First-principles data

We ran r2SCAN on Mg<sub>4</sub>SnSb (P4/mmm, #123) and found that its average Bader volume of Mg is 8.8 Å^3, its average Bader volume of Sn is 62.3 Å^3 and its average Bader volume of Sb is 59.6 Å^3.

When Cs<sub>3</sub>Ag<sub>2</sub>PbBr<sub>9</sub> (P-3m1, #164) is calculated with r²SCAN+rVV10, the average Bader volume of Cs is 39.2 Å^3, the average Bader volume of Ag is 17.4 Å^3, the average Bader volume of Pb is 21.5 Å^3 and the average Bader volume of Br is 36.5 Å^3.